Simulation summary

PBEsol on r2SCAN+rVV10 geometries run on Ba-doped SrTiO₃ perovskite (4 Ba replacing Sr per 8 f.u.), one quasi-random cell, (001) film clamped to the lattice of SrMoO3, space group Cc, pseudocubic axes a ≤ b (remark: not checked against measurements; for one orientation of the dopants) finished: avg. Sr Born effective charge (BEC, aa component) = 2.59 e, mean strontium dynamical effective charge along the b axis = 2.59 e, mean Z*_cc(Sr) = 2.57 e, avg. Ba Born effective charge (BEC, aa component) = 2.78 e, mean barium dynamical effective charge along the b axis = 2.78 e, mean Z*_cc(Ba) = 2.76 e
PBEsol on r2SCAN+rVV10 geometries run on perovskite-structured SrTiO₃, (110) epilayer on SrMoO₃ with no strain relaxation, space group P1, pseudocubic axes chosen so that a ≤ b (remark: not checked against measurements; its symmetry isn't settled) finished: avg. Sr Born effective charge (BEC, aa component) = 2.53 e, mean strontium dynamical effective charge along the b axis = 2.54 e, mean Z*_cc(Sr) = 2.58 e, avg. Ti Born effective charge (BEC, aa component) = 6.90 e, mean titanium dynamical effective charge along the b axis = 6.86 e, mean Z*_cc(Ti) = 6.45 e
PBEsol on r2SCAN+rVV10 geometries run on Hf-doped SrTiO₃ perovskite (1 Hf replacing Ti per 4 f.u.), (001) layer biaxially strained by +1%, P1 space group, pseudocubic a axis no longer than b (remark: not checked against measurements; for one orientation of the dopants) finished: avg. Sr Born effective charge (BEC, aa component) = 2.54 e, mean strontium dynamical effective charge along the b axis = 2.55 e, mean Z*_cc(Sr) = 2.54 e, avg. Hf Born effective charge (BEC, aa component) = 6.38 e, mean hafnium dynamical effective charge along the b axis = 6.38 e, mean Z*_cc(Hf) = 6.49 e
PBEsol on r2SCAN+rVV10 geometries run on perovskite-structured SrTiO₃, (111) film at +2% biaxial strain, space group Cc, pseudocubic axes a ≤ b ≤ c (remark: not checked against measurements; functionals give different space groups) finished: avg. Sr Born effective charge (BEC, aa component) = 2.55 e, mean strontium dynamical effective charge along the b axis = 2.55 e, mean Z*_cc(Sr) = 2.55 e, avg. Ti Born effective charge (BEC, aa component) = 6.55 e, mean titanium dynamical effective charge along the b axis = 6.68 e, mean Z*_cc(Ti) = 6.71 e
PBEsol on r2SCAN+rVV10 geometries run on perovskite-structured SrCeO₃, stress-free Pnma crystal, a ≤ b ≤ c along the pseudocubic cell edges (remark: not checked against measurements) finished: avg. Sr Born effective charge (BEC, aa component) = 2.36 e, mean strontium dynamical effective charge along the b axis = 2.50 e, mean Z*_cc(Sr) = 2.50 e, avg. Ce Born effective charge (BEC, aa component) = 5.42 e, mean cerium dynamical effective charge along the b axis = 5.52 e, mean Z*_cc(Ce) = 5.52 e
PBEsol on r2SCAN+rVV10 geometries run on SrTiO₃/BaTiO₃ superlattice (perovskite structure, (111) orientation), alternating 1 and 3 cation layers, zero stress, space group R3m, pseudocubic axes with a ≤ b ≤ c (remark: not checked against measurements) finished: avg. Sr Born effective charge (BEC, aa component) = 2.61 e, mean strontium dynamical effective charge along the b axis = 2.61 e, mean Z*_cc(Sr) = 2.61 e, avg. Ba Born effective charge (BEC, aa component) = 2.78 e, mean barium dynamical effective charge along the b axis = 2.78 e, mean Z*_cc(Ba) = 2.78 e
PBEsol on r2SCAN+rVV10 geometries run on SrTiO₃/BaZrO₃ superlattice (perovskite structure, (111) orientation), 3 and 1 cation planes in turn, stress-free, space group R3, pseudocubic axes a ≤ b ≤ c (remark: not checked against measurements) finished: avg. Sr Born effective charge (BEC, aa component) = 2.55 e, mean strontium dynamical effective charge along the b axis = 2.55 e, mean Z*_cc(Sr) = 2.55 e, avg. Ba Born effective charge (BEC, aa component) = 2.75 e, mean barium dynamical effective charge along the b axis = 2.75 e, mean Z*_cc(Ba) = 2.75 e
PBEsol on r2SCAN+rVV10 geometries run on Ruddlesden–Popper (RP) compound Sr₅Ti₄O₁₃, (001) film at +1% biaxial strain, space group Cmc21, the ideal Ruddlesden-Popper cell's axes a ≤ b (remark: not checked against measurements; its symmetry isn't settled) finished: avg. Sr Born effective charge (BEC, aa component) = 2.49 e, mean strontium dynamical effective charge along the b axis = 2.49 e, mean Z*_cc(Sr) = 2.65 e, avg. Ti Born effective charge (BEC, aa component) = 6.85 e, mean titanium dynamical effective charge along the b axis = 6.85 e, mean Z*_cc(Ti) = 6.47 e